## MgSnBi2 [I-42d]
HSE06 with spin-orbit coupling results
narrowing of HSE06's band gap by spin-orbit coupling: 0.00 eV

## Ca6Bi2S3 [C2/m]
HSE06 with spin-orbit coupling results
narrowing of HSE06's band gap by spin-orbit coupling: 0.07 eV

## GeSe [Cmcm]
HSE06 with spin-orbit coupling results
narrowing of HSE06's band gap by spin-orbit coupling: 0.00 eV

## La4AsP3 [Pm-3m]
HSE06 with spin-orbit coupling results
narrowing of HSE06's band gap by spin-orbit coupling: 0.08 eV

## MgSnTe2 [R-3m]
HSE06 with spin-orbit coupling results
narrowing of HSE06's band gap by spin-orbit coupling: 0.00 eV

## Pd3Bi2S2 [I213]
HSE06 with spin-orbit coupling results
narrowing of HSE06's band gap by spin-orbit coupling: 0.00 eV

## Hg2TlI [I4/mmm]
HSE06 with spin-orbit coupling results
narrowing of HSE06's band gap by spin-orbit coupling: 0.00 eV

## B8 BeTe
HSE06 with spin-orbit coupling results
narrowing of HSE06's band gap by spin-orbit coupling: 0.00 eV